First-principles data

| compound | case | theory | remark | result |
|---|---|---|---|---|
| NH2/NH-terminated amorphous Si3N4 (4.3 NH2/nm², 4.3 NH/nm²) | reaction [C5H8O2]H* + RuO4 → [C5H8O2]ORuO2(OH)* at a full inhibitor layer of pivalic acid (bound by tBuCOOH + NH2* → C5H9O2* + NH3; 3.4 per nm²), less one molecule per cell,, 1.16 nm² cell | HSE06-D3(BJ)//r2SCAN+rVV10 | not checked against measurements; an unconfirmed saddle; its edge-sharing tetrahedra may be unusually reactive; one patch of a glass that a learned potential made; the slab has a lower form | transition-state energy (relative to the separated reactants) 0.50 eV; activation barrier (from the adsorbed state) 1.18 eV |
| a-SiO2 with a surface OH coverage of 4.1 per nm² | reaction O-[C4H12NSi]* + AlMe3 → O-AlMe2* + [C4H12NSi]Me (AlMe3 = trimethylaluminium) at a full inhibitor layer of bis(dimethylamino)dimethylsilane (bound by SiMe2(NMe2)2 + H* → SiC4H12N* + C2H7N; 2.1 per nm²), 1.45 nm² cell | rev-vdW-DF2//r2SCAN+rVV10 | not checked against measurements; one patch of a glass that a learned potential made; the slab has a lower form | transition-state energy (relative to the separated reactants) 0.74 eV; activation barrier (from the adsorbed state) 1.86 eV; reaction energy (from the separated reactants to the adsorbed products) -1.30 eV |
| amorphous Al2O3 with 7.2 OH per nm² | reaction [C4H10O3P]* + Mo(cht)(CO)3 → [C4H10O3P]Mo(cht)(CO)2* + CO (Mo(cht)(CO)3 = tricarbonyl(cycloheptatriene)molybdenum) at a full inhibitor layer of butylphosphonic acid (bound by BuPO3H2 + OH* → PC4H10O3* + H2O; 5.4 per nm²), less one molecule per cell,, 1.11 nm² cell | optB88-vdW//r2SCAN+rVV10 | not checked against measurements; an unconfirmed saddle; one patch of a glass that a learned potential made; the reference layer relaxed to a lower form; the slab has a lower form | transition-state energy (relative to the separated reactants) 1.28 eV; activation barrier (from the adsorbed state) 2.28 eV |
| amorphous HfO2 with 6.7 OH per nm² | reaction O-H* + Hf(NMe2)4 → O-Hf(NMe2)3* + HNMe2 (Hf(NMe2)4 = tetrakis(dimethylamido)hafnium) at a full inhibitor layer of iodoethane (bound by EtI → C2H5* + I*; 1.7 per nm²), less one molecule per cell,, 1.19 nm² cell | rev-vdW-DF2//r2SCAN+rVV10 | not checked against measurements; one patch of a glass that a learned potential made; other bonds change too | transition-state energy (relative to the separated reactants) -0.71 eV; activation barrier (from the adsorbed state) 0.43 eV; shift of the transition-state energy by the inhibitor (inhibited less uninhibited surface, each at its best site) 0.96 eV; reaction energy (from the separated reactants to the adsorbed products) -1.81 eV; reaction energy (from the separated reactants to the separated products) -1.20 eV |
| clean tungsten (110) surface | reaction HfCp(NMe2)3 → C11H22HfN3* + H* (by C-H scission; HfCp(NMe2)3 = (cyclopentadienyl)tris(dimethylamido)hafnium) at a full inhibitor layer of aniline (bound by aniline → C6H6N* + ½ H2; 2.0 per nm²), less one molecule per cell,, 1.48 nm² cell | optB88-vdW//r2SCAN+rVV10 | not checked against measurements; an unconfirmed saddle | transition-state energy (relative to the separated reactants) -1.20 eV; activation barrier (from the adsorbed state) 0.72 eV; shift of the transition-state energy by the inhibitor (inhibited less uninhibited surface, each at its best site) 1.32 eV |
| clean ruthenium (0001) surface | reaction Ru(tmm)(CO)3 → C7H5O3Ru* + H* (by C-H scission; Ru(tmm)(CO)3 = tricarbonyl(trimethylenemethane)ruthenium) at a full inhibitor layer of 1,3-dimethylimidazol-2-ylidene (bound by IMe → C5H7N2* + ½ H2; 3.8 per nm²), 1.57 nm² cell | r2SCAN+rVV10 | not checked against measurements; from a constrained structure, not a true saddle | transition-state energy (relative to the separated reactants) 3.58 eV; activation barrier (from the adsorbed state) 4.12 eV; shift of the transition-state energy by the inhibitor (inhibited less uninhibited surface, each at its best site) 7.21 eV |